DFT results

YScO4 (Cm), -1% (001) biaxial strain by rSCAN → directionally averaged hole effective mass (harmonic mean) 2.237 mₑ
HgGaBr4 (P-1) by PBEsol+D3(BJ) → directionally averaged hole effective mass (harmonic mean) 1.557 mₑ
ordered Hg0.25Zn0.75Se (P-4m2) by BLYP → directionally averaged hole effective mass (harmonic mean) 0.120 mₑ, VRH shear modulus G 19.08 GPa, Young's modulus (Voigt–Reuss–Hill average) 51.30 GPa, elastic modulus C11 83.72 GPa, elastic modulus C12 28.58 GPa
Sn2MgO3 (Pmn2_1) by GGA-PBEsol → directionally averaged hole effective mass (harmonic mean) 0.458 mₑ, median photon energy of the optical transitions 3.412 eV
C6Cl2N2S4 (P2_1/c), pressure: 4 GPa by rVV10 (remark: doubtful) → directionally averaged hole effective mass (harmonic mean) 1.239 mₑ
Cu4ZrS4 (I-42m) by GGA-PBEsol → directionally averaged hole effective mass (harmonic mean) 1.636 mₑ, median photon energy of the optical transitions 3.768 eV
C17H22B10 (P-1), pressure: 0.5 GPa by PBEsol+D3(BJ) (remark: doubtful) → directionally averaged hole effective mass (harmonic mean) 4.189 mₑ
ordered W0.75Mo0.25S2 (Imm2), -3% (010) biaxial strain by GFN1-xTB (tight binding) (remark: doubtful: it relaxed to a cell whose proportions differ from the given one's by over 8%) → directionally averaged hole effective mass (harmonic mean) 0.982 mₑ, total energy per atom referenced to zero strain 23.04 meV atom⁻¹, ⟨σ_∥⟩ (tension positive) -7.577 GPa
SiO2 (silicon(IV) oxide) (P2_12_12_1) by GLLB-SC → directionally averaged hole effective mass (harmonic mean) 1.972 mₑ
NaCd2GaO4 (I-42m) by r²SCAN → directionally averaged hole effective mass (harmonic mean) 0.709 mₑ
Cd2HgZn2Te5 (R3m) by GGA-PBEsol (remark: doubtful: the gap is so narrow that the bands may be inverted) → directionally averaged hole effective mass (harmonic mean) 0.081 mₑ
Sr3Ca3HfO8 (C2/m), +1% uniaxial strain along [001] by r²SCAN (remark: doubtful) → directionally averaged hole effective mass (harmonic mean) 1.216 mₑ